Computed values

Ag3VO4 (I-42m), holes
functional: r2SCAN with spin–orbit coupling
remark: The undoped crystal's own electrons and holes change the coefficient by 10 μV/K or more up to 10¹⁸ per cm³ at 600 K and up to 10¹⁹ at 900 K, and the second set's often at heavier doping and lower temperature too. Those values, of which some even have their sign reversed, hang on the gap, and on giving electrons and holes the same relaxation time. r2SCAN usually makes a gap too narrow. HSE06 gives these bands a gap of 1.98 eV
Seebeck coefficient at 600 K and a carrier concentration of 1e+18 cm⁻³: 743 uV/K
Seebeck coefficient at 600 K and a carrier concentration of 1e+19 cm⁻³: 566 uV/K
Seebeck coefficient at 600 K and a carrier concentration of 1e+20 cm⁻³: 369 uV/K
Seebeck coefficient at 600 K and a carrier concentration of 1e+21 cm⁻³: 178 uV/K